DFT results

Formula & Symmetry & Functional & ΔHf [eV/atom] \\
\hline
monoclinic NaHf2ZrO6 & #8 & r²SCAN & -3.4 \\
triclinic SrCaIn2Al2Te5Se3 & #1 & PET-MAD-S 1.6+D3(BJ) (machine-learned potential) & -1.1 \\